Simulation summary

With B3LYP-D4/C-PCM, we obtain for the third transition state in the aqueous cleavage of the Si-N bond of Si(NHSiH3)2(OH)-NHSiH3 (a cluster model of silicon nitride) by water (helped by ethylenediamine) (3 further explicit waters, etchant at 1 mol/L, associative path; at this point: H transfer) an interatomic distance r(Si-N) for the bond to the departing group of 1.839 Å and an imaginary frequency magnitude of 886 1/cm.

With CCSD(T)//PBE0-D3(BJ), we obtain for the gas-phase reaction TaMe5 + NH3 → TaMe4(NH2) + CH4 (remark: not checked against measurements; the barrier from the reactants' complex may be much higher) a ΔH^‡ at 298 K for one step, referenced to isolated reactants of 33.2 kJ/mol.

With PBEsol + Boltzmann transport with a constant mean free path, we obtain for BaRh2Ge2 (space group I4/mmm, No. 139) (r2SCAN-relaxed structure) (remark: not checked against measurements) a transverse Lorentz-force magnetoresistance Δρ/ρ (mean over three axes, B × MFP = 100 T nm) of 0.80 %, a transverse Lorentz-force magnetoresistance Δρ/ρ (mean over three axes, B × MFP = 1000 T nm) of 21 %, an orbital contribution to the longitudinal magnetoresistance at Bλ = 100 T nm, averaged over x, y and z of 0.24 % and an orbital contribution to the longitudinal magnetoresistance at Bλ = 1000 T nm, averaged over x, y and z of 6.2 %.

Calculations on a platinum adatom on aluminum (111) with r²SCAN+rVV10 in VASP (remark: this method missed its lab check on barriers) yield a lowest hopping diffusion barrier of 0.098 eV.

With GGA-PBEsol, we obtain for Cr replacing Ru at the 1/3⟨11-20⟩(0001) edge dislocation in Ru (space group P63/mmc, No. 194) (1/3⟨11-20⟩(0001) slip system, line direction ξ = ⟨1-100⟩, 1 defect per 9.3 Å of line length) a distance between Cr and its closest neighboring atom in the bulk of 2.6 Å and a net charge on the chromium atom from Löwdin population analysis, in the bulk of 0.34 e.

With r²SCAN+rVV10, we obtain for monoclinic (P21/c) Hf0.5Zr0.5O2 with Al on 3.12% and Y on 3.12% of cation sites and compensating vacancies on 1.56% of O sites (fully relaxed, single Hf15Zr15AlYO63 SQS) a crystallographic density of 7.756 g/cc and an ω_eff of the polar phonons of 344 1/cm.

With detailed balance with unit sticking on r²SCAN+rVV10//rev-vdW-DF2, we obtain for the W(CO)6/W(110) adsorption system (remark: the same calculation in rev-vdW-DF2 missed its lab check on binding energies) a log10 of the desorption rate constant in s⁻¹ at 200 °C of 11.7, a log10 of the desorption rate constant in s⁻¹ at 300 °C of 12.6 and a log10 of the desorption rate constant in s⁻¹ at 400 °C of 13.1.

Calculations on CCCC* dissociation into CCC* and C* on the Al/Rh-terminated RhAl(110) surface with rev-vdW-DF2 (remark: not checked against measurements) yield a reaction energy relative to isolated adsorbed species, without coadsorbate interactions of 1.37 eV.

With r²SCAN with spin–orbit coupling + Boltzmann transport with a constant mean free path, we obtain for BaAu (space group Pnma, No. 62) (r2SCAN-relaxed structure, b < c < a) (remark: the same calculation in r2SCAN missed its lab check; the mean Hall coefficient's sign depends on the scattering that is assumed) an ordinary low-field Hall coefficient RH for B ∥ a at 295 K (negative for electrons) of -2.00 ×10⁻¹⁰ m³/C, an ordinary Hall coefficient R0 at 295 K in a weak field parallel to b (negative for electron-like carriers) of -8.46 ×10⁻¹⁰ m³/C, an ordinary weak-field Hall coefficient at 295 K with the field along the c axis (negative for electron-like carriers) of 1.67 ×10⁻¹⁰ m³/C and a 295 K ordinary Hall coeff. (low field, avg. over directions, − for electrons, + for holes) of -2.93 ×10⁻¹⁰ m³/C.

Calculations on the intermediate in the aqueous cleavage of the Si-F bond of SiH2(SiH3)-F (a cluster model of silicon after a halogen's etch) by acid hydrolysis with H3O⁺ (3 further explicit waters, etchant at 1 mol/L, associative path; at this point: adduct) with ωB97M-V/SMD//B3LYP-D4 yield a Wiberg bond order (WBO) of the silicon–fluorine bond to the leaving group of 0.53, an intrinsic atomic orbital (IAO) charge on the Si center of 0.90 e, a partial charge on the leaving fluorine from intrinsic atomic orbital analysis of -0.64 e and a Wiberg bond index (WBI) for the new Si-O bond of 0.18.

Calculations on the coherent twin boundary on (111) in ZnSe (space group F-43m) (a rotation twin) with LDA on r²SCAN geometries (remark: not checked against measurements) yield a planar fault energy of 11.0 mJ/m².

Calculations on an unsupported 8-cation-layer HfO2 (110) slab cleaved from the monoclinic P21/c phase (1 O replaced by 2 F apiece on each surface per 38 Å² cell) with one-shot HSE06 on r²SCAN+rVV10 orbitals and geometries (remark: not checked against measurements; the k-mesh can miss a band edge) yield an electron affinity E_vac − EC (bulk EC, avg. of both faces) of 3.46 eV.

With ωB97M-V//ωB97X-D3(BJ), we obtain for gaseous MoH(CO) (name: carbonylhydridomolybdenum) (remark: a ground state's spin is unsure) an anion energy change on optimisation from the neutral molecule's geometry of -0.22 eV.

Calculations on an ordered monolayer of the phosphonic acid C10H6F17O3P (R-PO(OH)2 → RPO3H* + ½ H2, R = 1H,1H,2H,2H-perfluorodecyl) on bare Mo(110) (2.86 molecules per nm², 1 per cell) with rev-vdW-DF2 (remark: this kind of calculation missed its lab check; such tilts were far too large) yield an off-normal tilt of the molecular chains of 45 degrees.

Calculations on an O atom (neighbours Ga at 1.79 Å (which has 3 O), Zn at 1.93 Å (5 O), Zn at 2.06 Å (6 O); 2.81 Å from the defect) at an O vacancy (charge +1; the missing O was bonded to 1 In, 1 Ga and 2 Zn; nearest metals Ga at 1.9 Å, Zn at 2.2 Å, Zn at 2.3 Å, In at 2.4 Å and Zn at 3.3 Å) in non-crystalline InGaZnO4 with r²SCAN (remark: a learned potential made the glass; it may ionize in a larger cell; this form is never the stable one in HSE06) yield a Ns↑ − Ns↓ in the atom's PAW sphere of 0.004 electrons and an on-site p spin magnetisation within the PAW radius of 0.043 electrons.

Calculations on an O atom (bonded to 3 In and 1 Zn; to 2 In and 2 Zn without the defect; 2.70 Å from the defect) at interstitial H (charge -1; as H on metal; nearest metals Zn at 1.6 Å, Zn at 1.8 Å, In at 2.6 Å, In at 2.8 Å and Zn at 3.2 Å) in amorphous In-Zn oxide (In:Zn = 1:1) with r²SCAN (remark: such values missed their lab check; a learned potential made the glass; usually not the lowest form at this charge; includes a lasting rearrangement of the glass) yield a ¹⁷O C_Q of 2.16 MHz and an asymmetry parameter η of the electric field gradient tensor of 0.55.

With r²SCAN-D4//ωB97X-D3(BJ), we obtain for the gas-phase dissociative electron attachment e⁻ + AlMe2(dmae) → AlMe2 + dmae⁻ (dmae: 2-dimethylaminoethoxo) (remark: not checked against measurements) a thermochemical threshold Eth(0 K) of 3.91 eV.

Calculations on the gas-phase dissociation GaH2(OiPr)⁺ → GaH2 + OiPr⁺ (rearranged) with ωB97M-V//ωB97X-D3(BJ) (remark: not checked against measurements) yield a fragmentation energy at 0 K of 0.51 eV.

With PBE0-D3(BJ), we obtain for gaseous [CaCl2]2 a r_min(Ca–Cl), centre to ligand of 2.449 Å, a longest Ca-Cl bond length, centre to ligand of 2.765 Å, an IAO partial charge of the central Ca atom of 1.73 e, a net atomic charge of the central calcium atom by Bader partitioning of 1.60 e and a r(M···M) between the two central atoms of 3.282 Å.

With LAK on r²SCAN geometries, we obtain for an O atom (bonded to 4 In; 3.31 Å from the defect) at an O vacancy (charge 0; the missing O was bonded to 3 In and 1 Zn; nearest metals Zn at 1.5 Å, In at 2.0 Å, In at 2.4 Å, In at 2.7 Å and In at 3.4 Å) in amorphous In-Ga-Zn oxide (In:Ga:Zn = 3:1:2) (remark: such values missed their lab check; a learned potential made the glass; includes a lasting rearrangement of the glass) a ¹⁷O C_Q of 2.83 MHz.

Calculations on the CH3CH/Cu(111) adsorption system with optB88-vdW//rev-vdW-DF2 (remark: the same calculation in rev-vdW-DF2 missed its lab check) yield a formation energy referenced to gas-phase CH4 and H2 of 2.48 eV.

With r²SCAN, we obtain for polar orthorhombic (space group No. 29) ZrO2 co-substituted with Gd (12.5% of cation sites) and Si (6.25% of cation sites) plus compensating O-site vacancies (3.12% of O sites) (fully relaxed (zero stress), one Zr26Gd4Si2O62 SQS realization, single ferroelectric domain, Voigt axes 1 ∥ long lattice vector and 3 ∥ P counted from fluorite) (remark: not checked against measurements; the polar phase is strongly distorted; functionals disagree widely) a piezo coefficient d33 of -2.1 pm/V and a d33,f with in-plane substrate clamping, along c of -2.67 pm/V.

With PBE0-D3(BJ)//ωB97X-D3(BJ), we obtain for the gas-phase dissociative electron attachment e⁻ + Ta(NtBu)(NEtMe)3 → Ta(NEtMe)3 + NtBu⁻ (remark: not checked against measurements) a thermochemical threshold Eth(0 K) of 5.99 eV.

Calculations on one Ti atom on free-standing graphene with a single C vacancy, at 4% biaxial tension with HSE06+rVV10 on r²SCAN+rVV10 geometries (remark: not checked against measurements; the saddle is unconfirmed; leaving the opening costs more) yield a trans-sheet penetration energy barrier measured from the as-landed position of 2.65 eV.

With PBE0-D3(BJ), we obtain for gaseous Ir(iPr-amd)(C2H4)2 (iPr-amd: N,N'-diisopropylacetamidinato) a dipole moment of 3.13 D, an E(HOMO) of -5.47 eV, a theoretical ε_LUMO − ε_HOMO of 4.50 eV, an E_ZPVE of 931.9 kJ/mol, a S°(298 K) of 585 J/(mol K) and a harmonic wavenumber of the strongest infrared band of 1570 1/cm.

Calculations on the gas-phase reaction SnMe3(iBu) → SnMe3 + iBu with a collision-limit estimate on ωB97M(2)//PBE0-D3(BJ) (remark: not checked against measurements) yield a log10 of the upper limit to the high-pressure-limit rate constant (s⁻¹) at 200 °C of -12.0, a log10 of the upper limit to the high-pressure-limit rate constant (s⁻¹) at 300 °C of -6.4 and a log10 of the upper limit to the high-pressure-limit rate constant (s⁻¹) at 400 °C of -2.5.

With DD-PBE0, we obtain for an O vacancy holding one H in amorphous Ga-Zn oxide (Ga:Zn = 1:1) (mean value over the sites) (remark: a learned potential made the glass; not checked against measurements) an insertion energy per H into the vacancy from H2 gas, empty charge state 0, filled charge state +1, EF = CBM (negative means favourable) of 0.61 eV and an insertion energy per H into the vacancy from H2 gas, empty charge state +2, filled charge state +1, EF = CBM (negative means favourable) of -1.71 eV.

Calculations on an In atom (bonded to 6 O; 3.93 Å from the defect) at interstitial H (charge +1; as a hydroxyl; nearest metals Ga at 2.5 Å, Ga at 2.6 Å, Ga at 2.6 Å, In at 2.8 Å and In at 2.9 Å) in amorphous ternary oxide containing indium and gallium in a mole ratio of 2 to 1 with r²SCAN (remark: not checked against measurements; a learned potential made the glass; without the cell's charged background, about 0.2 eV higher per unit of positive charge; with the core hole its sign may differ) yield an In 1s binding energy shift in the initial-state approximation, relative to the In mean in the pristine film of 0.09 eV and a ΔEB(In 1s, initial state) with respect to the same site in the defect-free cell of -0.05 eV.

Calculations on gaseous ZnF(acac)⁺ (doublet, cation of: (acetylacetonato)fluorozinc) with ωB97X-D3(BJ) yield a zinc–fluorine distance of 1.742 Å, a r(Zn-O) (center to ligand) of 1.991 Å, a smallest angle between Zn–F and Zn–O bonds at the same Zn atom of 134 degrees, a widest F–Zn–O angle of 136 degrees and an angle subtended at Zn by two O atoms of 90 degrees.

Calculations on the Ti + Se system (two neutral atoms in free space) (lowest-energy state found, with respect to the isolated atoms) with scalar-relativistic ωB97M-V (remark: not checked against measurements) yield an interatomic potential at 0.25 Å of 8067.3 eV, an interatomic potential at 0.3 Å of 5254.5 eV, an interatomic potential at 0.35 Å of 3627.9 eV, an interatomic potential at 0.4 Å of 2562.8 eV, an interatomic potential at 0.45 Å of 1787.2 eV and an interatomic potential at 0.5 Å of 1279.9 eV.

Calculations on lithium- and hafnium-codoped wurtzite AlN, with 8.33% and 16.7% of cation sites occupied, respectively (fully relaxed, single Al36Hf8Li4N48 SQS, single domain) with DFT-LDA (remark: not checked against measurements) yield an elastic stiffness C11 of 304 GPa, an elastic stiffness C12 of 134 GPa, an elastic stiffness C13 of 125 GPa, an elastic stiffness C33 of 217 GPa and an elastic stiffness C44 of 93 GPa.

Calculations on hcp Zn with LAK (remark: not checked against measurements) yield a ρ₀λ product along a (constant mean free path approximation) of 10.9 ×10⁻¹⁶ Ω m², a product of bulk resistivity and electron mean free path for current along c, with constant mean free path of 8.11 ×10⁻¹⁶ Ω m² and a directionally averaged resistivity–mean free path product, constant-λ approximation of 9.80 ×10⁻¹⁶ Ω m².